Relaxed structures from a DFT study of interstitial Mg at the 90° Shockley partial in Si (Fd-3m)

They can include metastable forms and reference structures, such as a clean host or a free molecule. Learned potentials proposed many of the starting structures, and made any amorphous part.

The defect in the dipole's cell (MgSi576), relaxed in r2SCAN:
577
Lattice="18.8433 -18.9121 -0.0004 21.0148 18.9121 -0.0003 0 0 15.3992" pbc="T T T"
Si 16.456 -12.995 0.027
Si 23.096 -12.978 0.04
Si 18.673 -12.205 0.028
Si 25.268 -12.133 0.042
Si 11.927 -9.859 0.022
Si 25.248 -9.793 0.003
Si 7.476 -6.654 0.041
Si 9.707 -5.792 0.039
Si 30.671 3.432 0.029
Si 30.696 5.829 0.022
Si 32.937 6.652 0.024
Si 26.25 9.061 0.004
Si 21.789 9.843 -0.001
Si 28.489 9.861 0.026
Si 15.192 12.145 0.038
Si 21.768 12.201 0.021
Si 17.379 12.94 0.005
Si 23.98 12.995 0.034
Si 17.306 15.276 0.004
Si 19.466 16.135 0.049
Si 21.022 -16.147 0.072
Si 16.561 -15.352 0.059
Si 9.699 -3.376 0.061
Si 5.084 -2.749 0.087
Si 38.13 -0.406 0.055
Si 2.522 0.409 0.134
Si 35.359 2.749 0.054
Si 8.646 2.9 0.127
Si 4.353 3.578 0.086
Si 23.89 15.354 0.062
Si 31.96 -2.845 0.151
Si 4.767 -0.391 0.227
Si 9.094 0.622 0.522
Si 32.523 -0.597 0.667
Si 11.357 0.63 1.427
Si 34.818 -0.581 1.643
Si 15.733 -0.401 1.706
Si 13.146 -3.48 1.825
Si 15.444 -2.747 1.831
Si 22.393 -0.389 1.795
Si 28.925 -0.422 1.801
Si 17.991 0.389 1.78
Si 24.652 0.405 1.763
Si 18.273 2.738 1.836
Si 11.771 2.912 1.79
Si 13.984 3.598 1.816
Si 15.273 -12.269 1.943
Si 15.269 -9.882 1.919
Si 21.954 -9.837 1.923
Si 28.52 -9.789 1.885
Si 17.506 -9.083 1.914
Si 10.809 -9.034 1.948
Si 24.152 -9.02 1.923
Si 30.736 -6.768 1.893
Si 17.547 -6.713 1.881
Si 24.18 -6.673 1.894
Si 13.083 -5.862 1.877
Si 19.781 -5.914 1.882
Si 26.389 -5.883 1.885
Si 19.89 -3.552 1.851
Si 26.465 -3.535 1.87
Si 28.681 -2.775 1.887
Si 22.126 -2.741 1.854
Si 24.947 2.752 1.861
Si 20.507 3.544 1.855
Si 27.242 3.496 1.873
Si 34.045 5.803 1.947
Si 14.048 5.938 1.859
Si 20.624 5.902 1.884
Si 27.32 5.873 1.902
Si 16.257 6.696 1.882
Si 22.855 6.698 1.896
Si 9.685 6.806 1.871
Si 16.285 9.038 1.92
Si 22.898 9.059 1.922
Si 11.9 9.824 1.886
Si 18.484 9.838 1.921
Si 25.128 9.848 1.933
Si 18.462 12.19 1.95
Si 17.712 -16.149 1.979
Si 19.905 -15.348 1.989
Si 19.793 -12.993 1.955
Si 21.99 -12.192 1.958
Si 10.827 -6.629 1.952
Si 32.94 -6.045 1.986
Si 6.323 -5.887 1.973
Si 6.254 -3.516 2.004
Si 35.085 -2.908 1.959
Si 8.473 -2.651 2.021
Si 39.1 0.414 2.01
Si 31.708 2.652 2.025
Si 5.442 2.77 2.023
Si 34.059 3.385 1.965
Si 7.568 3.666 2.038
Si 7.508 5.998 1.972
Si 29.578 6.64 1.955
Si 29.6 9.038 1.952
Si 25.112 12.217 1.957
Si 20.659 12.985 1.953
Si 20.567 15.338 1.977
Si 22.758 16.146 1.993
Si 32.899 -3.73 2.081
Si 1.472 -0.403 2.053
Si 5.818 0.422 2.185
Si 31.111 0.346 2.283
Si 8.095 -0.312 2.38
Si 12.371 -0.307 3.423
Si 14.661 0.402 3.605
Si 12.026 -2.65 3.741
Mg 33.351 -0.989 3.666
Si 19.067 -0.408 3.71
Si 25.59 -0.39 3.739
Si 21.318 0.403 3.728
Si 27.806 0.375 3.695
Si 14.988 2.747 3.733
Si 10.771 3.764 3.74
Si 18.627 -9.86 3.842
Si 14.159 -9.067 3.839
Si 20.843 -9.061 3.842
Si 27.418 -9.046 3.814
Si 14.194 -6.682 3.804
Si 20.874 -6.702 3.811
Si 27.415 -6.727 3.811
Si 29.633 -6.05 3.815
Si 16.446 -5.914 3.8
Si 23.088 -5.894 3.813
Si 29.574 -3.742 3.817
Si 16.546 -3.549 3.761
Si 23.182 -3.541 3.786
Si 18.805 -2.76 3.771
Si 25.398 -2.744 3.789
Si 35.689 0.383 3.824
Si 28.3 2.699 3.839
Si 21.591 2.754 3.778
Si 17.211 3.532 3.764
Si 23.848 3.547 3.791
Si 17.319 5.888 3.802
Si 23.96 5.909 3.818
Si 10.777 6.07 3.785
Si 12.994 6.749 3.787
Si 19.534 6.689 3.813
Si 26.212 6.682 3.833
Si 19.575 9.046 3.843
Si 12.999 9.072 3.812
Si 21.012 -16.155 3.924
Si 16.53 -15.383 3.885
Si 16.437 -13.02 3.868
Si 23.083 -12.992 3.89
Si 18.656 -12.222 3.87
Si 25.254 -12.156 3.891
Si 11.923 -9.871 3.866
Si 25.222 -9.823 3.852
Si 7.478 -6.658 3.893
Si 9.708 -5.794 3.889
Si 9.701 -3.377 3.91
Si 5.08 -2.75 3.94
Si 37.967 -0.418 3.879
Si 35.313 2.732 3.874
Si 4.343 3.568 3.937
Si 30.676 5.83 3.911
Si 32.926 6.636 3.876
Si 26.25 9.06 3.856
Si 15.206 9.817 3.856
Si 21.789 9.843 3.851
Si 28.49 9.857 3.881
Si 15.185 12.146 3.914
Si 21.766 12.202 3.879
Si 17.36 12.971 3.884
Si 23.978 12.994 3.887
Si 17.293 15.321 3.93
Si 23.886 15.353 3.917
Si 19.459 16.143 3.904
Si 31.718 -2.961 4.025
Si 2.505 0.402 3.999
Si 8.647 2.901 3.976
Si 30.632 3.434 3.96
Si 4.757 -0.393 4.087
Si 9.097 0.622 4.371
Si 30.979 -0.636 4.512
Si 11.36 0.63 5.276
Si 28.835 -0.593 5.544
Si 15.736 -0.402 5.555
Si 17.995 0.386 5.63
Si 11.771 2.913 5.64
Si 28.519 -9.789 5.736
Si 17.552 -6.706 5.73
Si 24.146 -6.706 5.745
Si 13.085 -5.865 5.725
Si 19.783 -5.912 5.733
Si 26.348 -5.939 5.736
Si 19.887 -3.553 5.703
Si 26.38 -3.607 5.728
Si 13.148 -3.482 5.675
Si 28.58 -2.909 5.74
Si 15.446 -2.749 5.68
Si 22.118 -2.744 5.711
Si 22.344 -0.39 5.678
Si 24.574 0.417 5.678
Si 18.274 2.735 5.687
Si 24.924 2.759 5.73
Si 20.509 3.542 5.707
Si 13.984 3.598 5.665
Si 14.047 5.938 5.708
Si 20.625 5.9 5.735
Si 16.257 6.693 5.733
Si 22.856 6.696 5.748
Si 9.685 6.806 5.722
Si 11.902 9.821 5.738
Si 17.679 -16.156 5.821
Si 19.88 -15.36 5.834
Si 13.078 -13.046 5.798
Si 19.776 -13.005 5.802
Si 15.305 -12.233 5.79
Si 21.974 -12.208 5.806
Si 15.285 -9.859 5.766
Si 21.936 -9.855 5.773
Si 17.517 -9.07 5.763
Si 10.811 -9.04 5.797
Si 24.131 -9.047 5.773
Si 30.733 -6.773 5.751
Si 10.829 -6.633 5.801
Si 32.92 -5.985 5.835
Si 6.325 -5.889 5.823
Si 34.996 -2.77 5.833
Si 38.988 0.398 5.847
Si 27.21 3.519 5.76
Si 34.146 3.488 5.812
Si 27.31 5.887 5.77
Si 7.508 5.997 5.822
Si 29.572 6.643 5.831
Si 16.285 9.034 5.775
Si 29.6 9.04 5.814
Si 22.899 9.057 5.773
Si 18.482 9.837 5.772
Si 25.129 9.847 5.784
Si 18.455 12.189 5.805
Si 25.114 12.216 5.808
Si 20.648 12.995 5.804
Si 20.555 15.351 5.835
Si 22.747 16.149 5.844
Si 32.858 -3.657 5.931
Si 6.257 -3.517 5.853
Si 8.476 -2.651 5.869
Si 1.397 -0.407 5.89
Si 34.664 -0.405 5.873
Si 31.918 2.638 5.853
Si 5.443 2.769 5.872
Si 7.569 3.666 5.888
Si 5.825 0.423 6.032
Si 8.1 -0.312 6.229
Si 32.311 0.303 6.198
Si 12.374 -0.307 7.272
Si 27.913 0.338 7.503
Si 14.665 0.402 7.455
Si 16.545 -3.55 7.614
Si 23.176 -3.54 7.646
Si 18.804 -2.761 7.626
Si 12.028 -2.651 7.59
Si 25.39 -2.747 7.649
Si 19.051 -0.408 7.575
Si 25.657 -0.398 7.574
Si 21.292 0.405 7.605
Si 14.988 2.748 7.584
Si 21.583 2.754 7.637
Si 17.211 3.529 7.614
Si 10.771 3.763 7.59
Si 10.777 6.069 7.636
Si 12.995 6.746 7.638
Si 16.546 -15.36 7.745
Si 16.449 -13.001 7.721
Si 23.08 -12.994 7.738
Si 18.665 -12.212 7.723
Si 25.252 -12.157 7.741
Si 11.925 -9.868 7.718
Si 18.631 -9.852 7.694
Si 25.221 -9.824 7.702
Si 14.164 -9.064 7.689
Si 20.846 -9.057 7.694
Si 27.418 -9.047 7.665
Si 7.479 -6.655 7.746
Si 14.195 -6.681 7.655
Si 20.874 -6.7 7.665
Si 27.418 -6.728 7.663
Si 29.636 -6.043 7.669
Si 16.448 -5.913 7.651
Si 23.086 -5.895 7.668
Si 9.71 -5.795 7.738
Si 29.635 -3.74 7.661
Si 28.354 2.672 7.656
Si 35.34 2.765 7.748
Si 23.838 3.553 7.657
Si 30.705 5.772 7.746
Si 17.32 5.884 7.652
Si 23.955 5.914 7.676
Si 32.938 6.641 7.726
Si 19.534 6.687 7.662
Si 26.206 6.691 7.694
Si 19.575 9.044 7.691
Si 12.999 9.067 7.664
Si 26.249 9.066 7.711
Si 15.2 9.83 7.7
Si 21.788 9.844 7.699
Si 28.49 9.861 7.737
Si 21.765 12.204 7.723
Si 17.348 12.989 7.726
Si 23.978 12.997 7.733
Si 21.004 -16.155 7.766
Si 9.702 -3.378 7.758
Si 31.758 -2.857 7.847
Si 5.082 -2.748 7.785
Si 37.951 -0.401 7.791
Si 2.489 0.401 7.819
Si 35.687 0.411 7.816
Si 8.646 2.901 7.826
Si 30.705 3.348 7.77
Si 4.338 3.566 7.783
Si 15.172 12.164 7.75
Si 17.254 15.342 7.762
Si 23.889 15.356 7.761
Si 19.43 16.154 7.757
Si 4.748 -0.392 7.918
Si 31.249 -0.575 8.212
Si 9.102 0.623 8.218
Si 11.362 0.631 9.125
Si 29.028 -0.588 9.299
Si 15.732 -0.402 9.411
Si 13.147 -3.482 9.525
Si 15.444 -2.749 9.532
Si 22.374 -0.388 9.527
Si 17.988 0.386 9.492
Si 24.621 0.408 9.514
Si 18.27 2.735 9.54
Si 11.772 2.914 9.49
Si 13.984 3.601 9.517
Si 15.314 -12.22 9.644
Si 15.291 -9.849 9.619
Si 21.944 -9.847 9.624
Si 28.519 -9.791 9.587
Si 17.522 -9.063 9.615
Si 10.813 -9.037 9.646
Si 24.139 -9.038 9.624
Si 30.737 -6.779 9.598
Si 17.555 -6.7 9.583
Si 24.159 -6.696 9.596
Si 13.084 -5.864 9.576
Si 19.787 -5.907 9.587
Si 26.363 -5.925 9.587
Si 26.424 -3.59 9.571
Si 19.89 -3.548 9.559
Si 28.629 -2.879 9.561
Si 22.122 -2.74 9.569
Si 24.948 2.751 9.573
Si 20.502 3.542 9.561
Si 27.249 3.495 9.584
Si 14.046 5.941 9.561
Si 20.622 5.899 9.585
Si 27.323 5.87 9.609
Si 16.256 6.696 9.579
Si 22.851 6.7 9.6
Si 9.684 6.805 9.573
Si 16.284 9.038 9.615
Si 22.897 9.061 9.622
Si 11.903 9.818 9.591
Si 18.481 9.841 9.615
Si 25.126 9.854 9.634
Si 18.456 12.194 9.638
Si 20.652 12.994 9.648
Si 17.701 -16.145 9.673
Si 19.896 -15.35 9.686
Si 13.086 -13.026 9.655
Si 19.787 -12.995 9.654
Si 21.984 -12.2 9.658
Si 10.829 -6.631 9.651
Si 32.917 -5.973 9.676
Si 6.324 -5.882 9.67
Si 32.856 -3.639 9.742
Si 6.257 -3.512 9.7
Si 34.994 -2.767 9.687
Si 8.476 -2.65 9.717
Si 1.446 -0.402 9.739
Si 39.064 0.411 9.69
Si 31.952 2.639 9.726
Si 5.439 2.77 9.72
Si 34.169 3.516 9.675
Si 7.566 3.666 9.737
Si 7.506 5.997 9.672
Si 29.59 6.614 9.663
Si 29.608 9.023 9.656
Si 25.113 12.222 9.655
Si 20.559 15.349 9.669
Si 22.752 16.149 9.686
Si 34.605 -0.422 9.751
Si 5.822 0.423 9.869
Si 8.098 -0.311 10.071
Si 32.33 0.301 10.078
Si 12.369 -0.308 11.123
Si 28.019 0.325 11.271
Si 14.656 0.402 11.306
Si 12.026 -2.651 11.441
Si 19.067 -0.407 11.427
Si 25.736 -0.387 11.401
Si 14.986 2.747 11.434
Si 10.771 3.765 11.44
Si 18.641 -9.842 11.545
Si 14.167 -9.057 11.54
Si 20.855 -9.048 11.545
Si 27.426 -9.037 11.516
Si 14.196 -6.676 11.506
Si 20.887 -6.691 11.516
Si 27.433 -6.717 11.512
Si 29.651 -6.028 11.516
Si 16.449 -5.909 11.503
Si 23.102 -5.884 11.518
Si 29.66 -3.722 11.498
Si 16.545 -3.546 11.465
Si 23.205 -3.528 11.494
Si 18.805 -2.758 11.478
Si 25.429 -2.733 11.49
Si 21.319 0.403 11.455
Si 28.381 2.666 11.496
Si 21.59 2.755 11.483
Si 17.207 3.532 11.464
Si 23.846 3.548 11.494
Si 17.318 5.887 11.5
Si 23.958 5.91 11.52
Si 10.777 6.072 11.487
Si 19.533 6.687 11.509
Si 26.209 6.686 11.529
Si 12.994 6.754 11.493
Si 19.576 9.041 11.532
Si 12.998 9.078 11.521
Si 15.204 9.828 11.543
Si 21.787 9.844 11.547
Si 21.014 -16.15 11.62
Si 16.568 -15.347 11.598
Si 16.462 -12.989 11.573
Si 23.087 -12.987 11.59
Si 18.676 -12.201 11.575
Si 25.258 -12.15 11.592
Si 11.927 -9.857 11.571
Si 25.229 -9.816 11.553
Si 7.478 -6.655 11.588
Si 9.709 -5.794 11.587
Si 9.701 -3.377 11.608
Si 5.083 -2.747 11.635
Si 38.028 -0.398 11.614
Si 35.799 0.416 11.564
Si 35.373 2.76 11.592
Si 30.729 3.363 11.625
Si 4.345 3.572 11.636
Si 30.714 5.785 11.6
Si 32.945 6.657 11.579
Si 26.25 9.063 11.554
Si 28.491 9.861 11.573
Si 15.185 12.16 11.58
Si 21.768 12.203 11.568
Si 17.362 12.983 11.565
Si 23.98 12.997 11.582
Si 17.285 15.333 11.581
Si 23.889 15.356 11.608
Si 19.455 16.151 11.594
Si 31.801 -2.878 11.704
Si 2.528 0.409 11.667
Si 8.645 2.903 11.675
Si 4.772 -0.389 11.769
Si 9.095 0.624 12.067
Si 31.387 -0.602 12.151
Si 11.357 0.63 12.975
Si 29.119 -0.57 13.108
Si 15.73 -0.401 13.258
Si 17.986 0.39 13.334
Si 24.683 0.405 13.349
Si 11.769 2.912 13.339
Si 28.526 -9.778 13.44
Si 17.56 -6.695 13.433
Si 24.178 -6.681 13.447
Si 13.083 -5.862 13.427
Si 19.793 -5.903 13.435
Si 26.386 -5.902 13.436
Si 26.462 -3.565 13.419
Si 13.145 -3.48 13.376
Si 19.899 -3.544 13.406
Si 28.679 -2.848 13.407
Si 15.442 -2.748 13.382
Si 22.136 -2.735 13.413
Si 22.415 -0.388 13.373
Si 18.271 2.739 13.388
Si 24.952 2.754 13.412
Si 20.505 3.546 13.407
Si 27.242 3.501 13.408
Si 13.982 3.598 13.366
Si 14.047 5.937 13.409
Si 20.622 5.904 13.434
Si 27.32 5.876 13.448
Si 16.256 6.695 13.428
Si 22.853 6.699 13.445
Si 9.688 6.814 13.425
Si 11.904 9.845 13.448
Si 17.705 -16.144 13.53
Si 19.901 -15.345 13.542
Si 13.1 -13.011 13.503
Si 19.792 -12.99 13.506
Si 15.326 -12.209 13.495
Si 21.99 -12.193 13.51
Si 15.296 -9.841 13.469
Si 21.953 -9.838 13.476
Si 17.527 -9.057 13.465
Si 10.811 -9.033 13.498
Si 24.15 -9.025 13.474
Si 30.746 -6.742 13.459
Si 10.827 -6.628 13.502
Si 32.95 -5.998 13.518
Si 6.324 -5.886 13.519
Si 6.256 -3.514 13.55
Si 35.052 -2.782 13.507
Si 34.823 -0.412 13.494
Si 39.119 0.418 13.522
Si 34.199 3.532 13.52
Si 7.512 6.004 13.524
Si 29.577 6.645 13.494
Si 16.285 9.036 13.461
Si 29.602 9.043 13.498
Si 22.898 9.06 13.47
Si 18.486 9.827 13.459
Si 25.128 9.849 13.481
Si 18.468 12.173 13.474
Si 25.113 12.218 13.504
Si 20.659 12.988 13.495
Si 20.567 15.342 13.515
Si 22.76 16.148 13.537
Si 32.924 -3.674 13.582
Si 8.475 -2.65 13.567
Si 1.486 -0.398 13.581
Si 31.989 2.668 13.586
Si 5.446 2.773 13.571
Si 7.571 3.671 13.588
Si 5.826 0.426 13.728
Si 8.1 -0.311 13.925
Si 32.624 0.367 13.88
Si 12.367 -0.306 14.972
Si 28.131 0.344 15.133
Si 25.801 -0.391 15.246
Si 14.658 0.403 15.156
Si 16.546 -3.547 15.313
Si 23.21 -3.525 15.339
Si 18.805 -2.757 15.322
Si 25.438 -2.728 15.333
Si 12.024 -2.65 15.291
Si 19.064 -0.405 15.263
Si 21.313 0.405 15.28
Si 35.954 0.443 15.326
Si 14.987 2.748 15.283
Si 28.364 2.699 15.325
Si 21.591 2.755 15.328
Si 17.209 3.534 15.314
Si 23.85 3.549 15.338
Si 10.771 3.762 15.29
Si 10.778 6.067 15.335
Si 12.995 6.747 15.338
Si 18.638 -9.846 15.395
Si 14.164 -9.06 15.391
Si 20.854 -9.048 15.395
Si 27.448 -8.998 15.367
Si 14.195 -6.678 15.357
Si 20.888 -6.69 15.364
Si 27.474 -6.662 15.364
Si 16.448 -5.911 15.351
Si 23.104 -5.881 15.365
Si 29.693 -5.917 15.376
Si 29.742 -3.568 15.378
Si 17.318 5.89 15.35
Si 23.959 5.911 15.367
Si 19.533 6.691 15.362
Si 26.211 6.683 15.378
Si 19.575 9.047 15.389
Si 13.001 9.068 15.363
Si 15.207 9.816 15.395
